Computed values

Compound  Symmetry  System  Method  Result
Na2Mn2Cl7  #12  -  r2SCAN+U  calculated minimum vertical gap between the valence and conduction bands 0.29 eV
ThVO4  #141  element: Li  DFT (r2SCAN)  avg. E_bind of interstitial Li 1.17 eV per atom; average Li insertion potential vs. Li metal 1.17 V; relative volume change on filling with lithium 5.1 %; inserted Li per f.u. 1; energy of the Li-filled structure relative to competing phases 220 meV per atom